Computed values

Formula	Symmetry	System	Functional	Remark	Result
InNb3O9	P21	-	r2SCAN+rVV10	-	formation energy -2.70 eV/atom
SrMg4Ag	Cmcm	-	r²SCAN	-	bulk modulus 34 GPa
Au2 Ca5 Sb1	I4/mcm	-	r2SCAN+rVV10	-	volume 28.4 Å³/atom
cristobalite-type PON	I212121	(001) facet	r²SCAN	-	surface energy 1.42 J/m2
Au3 Ba1 Mg2	Cmcm	-	r²SCAN	-	bulk modulus 52 GPa
Sc8OsAu2	C2/m	temperature: 300, doping: 20	r2SCAN with spin-orbit coupling	-	conductivity mass with 10²⁰ electrons per cm³ at 300 K 0.59 mₑ; conductivity mass with 10²⁰ holes per cm³ at 300 K 0.44 mₑ
Ga1 La8 O24 Sc7	P-1	(201) facet	r²SCAN	-	surface energy 1.22 J/m2
Mn1 Si1 Sm1	P4/nmm	(001) facet	r²SCAN	-	surface energy 0.92 J/m2
Mg2 Se1 Te3 Zn2	C2	-	HSE	-	computed least direct gap 2.67 eV; computed band gap with spin-orbit coupling 2.42 eV
As1 Se2	C2/m	-	HSE	-	computed band gap 1.10 eV
Hf1 Mg4 N12 Ta7	P-31m	-	r²SCAN	-	shear modulus 214 GPa; Young's modulus 513 GPa
ordered Sn0.25Si0.75	P-4m2	-	r2SCAN+rVV10	-	bulk modulus 80 GPa
La3Nd2Sn4	P21/c	(010) surface	r2SCAN+rVV10	-	surface energy 1.08 J/m2
Cd2 Se1 Te3 Zn2	C2	-	HSEsol	-	computed least direct gap 1.69 eV; computed band gap with spin-orbit coupling 1.44 eV; density 5.81 g/cm³; energy above competing phases 25 meV/atom
Gd7YNb8O32	C2	-	r²SCAN	the magnetic order is undecided	largest atomic moment 6.88 μB; magnetisation 0.13 T; lead of parallel spins over the best other order -1 meV per magnetic atom
Ag3 Pd4	Immm	(110) facet	r²SCAN	-	surface energy 1.26 J/m2